(100)-oriented monoclinic Al2NiCo surface in P2_1, no. 4, 13.7 Å film | DFT (LDA) | electronic DOS in a window of about ±0.2 eV centered on the Fermi energy 0.653 states/eV per atom
(001)-oriented orthorhombic FeB surface in Cmcm, no. 63, 8.8 Å film | DFT-PBE | electronic DOS in a window of about ±0.2 eV centered on the Fermi energy 0.820 states/eV per atom | spin polarization near EF -52.41 % | largest atomic spin magnetic moment 1.793 μ_B
(001)-oriented orthorhombic CoRhFe2 surface in Cmcm, no. 63, 8.3 Å film | DFT-PBE | electronic DOS in a window of about ±0.2 eV centered on the Fermi energy 0.792 states/eV per atom | spin polarization near EF -61.12 % | largest atomic spin magnetic moment 3.057 μ_B
CoB in Pnma, (001) surface, 7.8 Å film | RPBE | electronic DOS in a window of about ±0.2 eV centered on the Fermi energy 0.701 states/eV per atom
(110)-oriented cubic AgSe surface in F-43m, no. 216, 10.5 Å film | DFT-PBE | electronic DOS in a window of about ±0.2 eV centered on the Fermi energy 0.957 states/eV per atom
VO2(B) in C2/m, (001) surface, 6.2 Å film | DFT-PBE | electronic DOS in a window of about ±0.2 eV centered on the Fermi energy 0.351 states/eV per atom | spin polarization near EF 93.10 % | largest atomic spin magnetic moment 0.774 μ_B
(11-20)-oriented rhombohedral ZrHf3N4 surface in R-3m, no. 166, 6.4 Å film | DFT (LDA) | electronic DOS in a window of about ±0.2 eV centered on the Fermi energy 0.462 states/eV per atom
(110)-oriented bct Sn surface in I4/mmm, no. 139, 5.0 Å film | DFT-PBE | electronic DOS in a window of about ±0.2 eV centered on the Fermi energy 0.426 states/eV per atom
(101)-oriented tetragonal Co2CaAs2 surface in I4/mmm, no. 139, 3.7 Å film | DFT (LDA) | electronic DOS in a window of about ±0.2 eV centered on the Fermi energy 0.792 states/eV per atom | largest atomic spin magnetic moment 0.000 μ_B | spin polarization near EF -10.12 %
NbCrP in Pnma, (001) surface, 3.7 Å film | DFT-r2SCAN | electronic DOS in a window of about ±0.2 eV centered on the Fermi energy 0.669 states/eV per atom | largest atomic spin magnetic moment 0.488 μ_B
(110)-oriented monoclinic Zn2SrN2 surface in P2/m, no. 10, 5.1 Å film | r²SCAN+D3(BJ) | electronic DOS in a window of about ±0.2 eV centered on the Fermi energy 0.058 states/eV per atom
monoclinic Hf2Te3S3 in Pm, no. 6, 2D sheet, 3 layers | r²SCAN+rVV10 | electronic DOS in a window of about ±0.2 eV centered on the Fermi energy 0.149 states/eV per atom